DFT results

formula; space group; system; theory; remark; density of states within about 0.4 eV of the Fermi level [states/eV per atom]; spin polarisation near the Fermi level [%]; net spin moment of the cell [μB]; largest spin moment on one atom [μB]
CrMn2InN; Cmmm; neutral Mn antisite on the Cr site, 30 atoms per supercell; PBEsol; doubtful; 0.860; -1.79; 1.849; 1.869